In2TlRbCl4 [No. 10] by r2SCAN -> frequency of the lowest Γ-point optical mode (negative values denote imaginary frequencies) -57.71 cm⁻¹, mean high-frequency relative permittivity 3.828, static refractive index n(0) averaged over directions 1.956
Sn2P2TeSe [No. 44] by PBEsol -> frequency of the lowest Γ-point optical mode (negative values denote imaginary frequencies) 20.88 cm⁻¹
Ag2BC2 [No. 139] by HSE12 -> frequency of the lowest Γ-point optical mode (negative values denote imaginary frequencies) 49.79 cm⁻¹
ScRbS2 [No. 194] by PBEsol -> frequency of the lowest Γ-point optical mode (negative values denote imaginary frequencies) 59.90 cm⁻¹, Tr(κL)/3 at 300 K 4.212 W/m·K, basal-plane (⊥ c) lattice thermal conductivity at T = 300 K 4.784 W/m·K, lattice contribution to the c-axis thermal conductivity at 300 K 3.068 W/m·K, orientation-averaged phonon thermal conductivity at 300 K for isotopically pure material 4.239 W/m·K
CrHf5 [No. 123] by r2SCAN -> frequency of the lowest Γ-point optical mode (negative values denote imaginary frequencies) 55.14 cm⁻¹
MoAlB4 [P6/mmm], -1.6% uniaxial strain along [1-100] by PBEsol -> frequency of the lowest Γ-point optical mode (negative values denote imaginary frequencies) 136.8 cm⁻¹
C [Fd-3m], +3.38% shear strain between [001] and [110] by N12 -> frequency of the lowest Γ-point optical mode (negative values denote imaginary frequencies) 1252 cm⁻¹, mean high-frequency relative permittivity 6.485, static refractive index n(0) averaged over directions 2.547; vs experiment: unstrained C (diamond, Fd-3m): electronic permittivity 5.67 (square of refractive index, labelled sodium D line), refractive index 2.419 (at 589 nm, yellow light)
Ga2Ag3Ca [No. 65], +2% (001) biaxial strain by PBEsol -> frequency of the lowest Γ-point optical mode (negative values denote imaginary frequencies) 47.88 cm⁻¹